NbW3S8 [P-6m2], +2% uniaxial strain along [0001] by PBE+D3(BJ) -> mean transverse strain -0.057 %